ordered Sn0.5Ge0.5(10-10) slab in #186, 3.7 Å layer with hydrogen surface passivation | PET-OMAD-S (machine-learned potential) | γ (relative to bulk and molecular H2) 0.342 J m⁻²
2H-CSi(10-10) slab in #186, 8.0 Å layer with hydrogen surface passivation | LDA | γ (relative to bulk and molecular H2) -0.106 J m⁻²
Si in Ia-3, (110) surface, 14.1 Å film, hydrogen-capped | LDA (remark: doubtful: it includes the strain energy of another functional's geometry) | γ (relative to bulk and molecular H2) -0.069 J m⁻²
alpha-Ge(110) slab, 8.0 Å layer with hydrogen surface passivation | RPBE | γ (relative to bulk and molecular H2) 0.357 J m⁻²